At the hybrid DFT (HSE06) level, S on O's site next to W on Hf's site in monoclinic HfO2 [P21/c] (charge +1, spin 1/2, on the O site with 4 Hf at a mean 2.20 Å, about C1 symmetry, nucleus: Hf with 6 O at 2.00 to 2.36 Å and 1 S at 2.48 Å, 3.77 Å from the atom with the most spin) (remark: hardly checked against measurements for such a metal; the isotropic part lacks core polarization) shows a smallest-magnitude principal value of the ¹⁷⁷Hf hyperfine tensor of 15.9 MHz, a ¹⁷⁷Hf A-tensor eigenvalue of intermediate magnitude of 16.0 MHz and a hafnium-177 hyperfine interaction tensor eigenvalue farthest from zero of 18.9 MHz.